First-principles data

At the DFT (r2SCAN) level, Zr5Cd2PbB8 (P3m1) shows a ρ of 7.47 g/cm3, an energy relative to competing phases of 40 meV atom⁻¹, a cohesive energy per atom of 5.99 eV atom⁻¹ and a DOS at the Fermi level of 0.17 per eV per atom.

According to r²SCAN+rVV10, the (110) LiNiIn2 surface (Fm-3m) (ISPIN = 1) has a vacuum work function of 3.75 eV.

According to r²SCAN+rVV10, VO2F (Cmcm) has a calculated VBM–CBM gap of 1.63 eV.

According to r²SCAN+rVV10, Hf2O3S (P4/nmm) has a net magnetic moment μ of 0.00 μ_B/atom.

At the DFT (r2SCAN) level, Sc2Ta2AlC2Cl (P63/mmc) shows a net magnetic moment μ of 0.00 μ_B/atom.

At the hybrid DFT (HSE06) level, In2GaAlAs4 (I-4) shows a V/N of 25.5 A^3/atom.

According to r²SCAN+D4, Pt3Te (I4/mmm) has a compression modulus of 68 GPa.

At the DFT (r2SCAN) level, the (100) Ba3Sc2Te2O12 surface (Pn-3m) shows a specific surface energy of 1.37 J/m2.